Simulation summary

We ran DD-r²SCAN on a substitutional Cu impurity at the Hf site in monoclinic HfO2 (net spin 2 μB at charge -1 and 1 μB at charge -2, in a metastable form at charge -2) (remark: the spin is unsure; such values missed their lab check) and found that its full width at half maximum of the emission band at 0 K for electron capture at charge -1 is 0.55 eV.